Calculated properties

r²SCAN predicts that La$_2$PdSb$_2$ (space group P6$_3$/mmc) (at a pressure of 1.5 GPa) has a density of electronic states g(E) within roughly 0.2 eV on either side of the Fermi level of 0.177 states/eV per atom.

HSE predicts that Fe$_{12}$Co$_3$Ni (space group Pm-3m) has a density of electronic states g(E) within roughly 0.4 eV on either side of the Fermi level of 0.364 states/eV per atom, a degree of spin polarisation around E$_F$ of -49.30 % and a largest on-site spin moment of 3.106 μ_B.

GGA-PBEsol gives BaCaRh4In2 (space group P2/m) (+3.6% biaxial strain in the (001) plane) a V/N of 24.6 A^3/atom.

LDA gives Na$_2$BeGeP$_2$ (space group P3m1) a strong-absorption edge at α = 10 × 10⁴ cm⁻¹ of 1.925 eV, a R at 589 nm of 40.60 %, a 589 nm refractive index of 4.359, an absorption index k at 589 nm of 0.797, a 193 nm refractive index of 1.268 and an absorption index k at 193 nm of 2.547.

RPA@r2SCAN predicts that BaSr2O3 (space group Immm) (Imm2 order) has a total energy with respect to the Immm-ordered phase of -0.237 meV/atom.

PBEsol+SOC predicts that MoAl12 (space group Im-3) has a density of electronic states g(E) within roughly 0.4 eV on either side of the Fermi level of 0.341 states/eV per atom.

vdW-DF2 predicts that Mn$_2$PdFe$_9$ (space group P4/mmm) has a density of electronic states g(E) within roughly 0.4 eV on either side of the Fermi level of 1.286 states/eV per atom, a degree of spin polarisation around E$_F$ of 11.70 % and a largest on-site spin moment of 2.280 μ_B.

r²SCAN predicts that Rb3MnH6 (space group Fm-3m, cubic) has a V/N of 16.4 A^3/atom.

GGA-PBEsol gives Zr$_4$CrAlN$_2$ (space group P-6m2) (remark: doubtful) a density of electronic states g(E) within roughly 0.2 eV on either side of the Fermi level of 1.240 states/eV per atom.

rev-vdW-DF2 gives Ag2CoGeSe4 (space group Pmn21) (spins 90° spiral) a net magnetic moment μ of 0.00 Bohr magnetons per atom.

MS0 predicts that BaRhSbO$_6$ (space group P-31c) (in the unit cell of BaRhBiO$_6$) has a largest on-site spin moment of 1.058 μ_B.

HSE predicts that Mn$_4$FePtPd$_4$ (space group P4mm) (in the unit cell of Mn$_4$FePtNi$_4$) has a theoretical band gap of 0.00 eV.